When the (110) surface of LiBC [I41md] is calculated with r2SCAN, the surface energy per unit area is 0.9 J/m2. When K2NaAs [Cmcm] is calculated with HSE06, the calculated band gap is 0.7 eV. We ran HSE06 on Sc2S3 [P-1] and found that its calculated band gap is 2.3 eV. As measured, Sc2S3 (Fddd) has a band gap of 2.8 eV. When V4WC4 [I4/m] is calculated with r2SCAN, the crystal density is 8.06 g/cm³, the energy above the lowest-energy combination of other phases is 75 meV atom⁻¹, the cohesive energy of the solid is 6.84 eV per atom and the DOS(E_F) is 0.47 per eV per atom. We ran r²SCAN+U on Lu6V5SiO24 [I-4m2] and found that its crystal density is 6.26 g/cm³ and its energy above the lowest-energy combination of other phases is 34 meV atom⁻¹. We ran r²SCAN+rVV10 on Sr3As2O [P4/mbm] and found that its average volume per atom is 24 Å^3/atom. We ran HSE06 on CaLuAlO4 [Pnma] and found that its net magnetic moment μ is 0.0 μB per atom. We ran r2SCAN on Re2N [P6_3/mmc] and found that its net magnetic moment μ is 0.0 μB per atom. We ran r²SCAN+D4 on the (10-13) surface of AlTe3 [P-3m1] (remark: perhaps lowered by a distortion) and found that its surface energy per unit area is 0.2 J/m2. When K3NaO [Pm-3m] is calculated with r2SCAN, the G is 9 GPa and the E-modulus is 22 GPa. We ran HSE06 on Ca2La2Mn2O9 [P321] and found that its calculated smallest valence-to-conduction band separation at the same k-point is 4.11 eV, its crystal density is 5.29 g/cm³ and its energy above the lowest-energy combination of other phases is 33 meV atom⁻¹. When Ti3Au2C2 [R-3m] is calculated with PBEsol, the average volume per atom is 13 Å^3/atom. We ran r²SCAN+U on Ni5OF8 [P-1] and found that its crystal density is 4.98 g/cm³. When magnesium monosulfide [P6_3/mmc] is calculated with r2SCAN, the calculated band gap is 2.9 eV. When RbTa7Mo2N10 [P-6m2] is calculated with PBEsol, the calculated band gap is 0.0 eV. We ran r2SCAN on NaCl-type cerium monocarbide and found that its net magnetic moment μ is 0.0 μB per atom.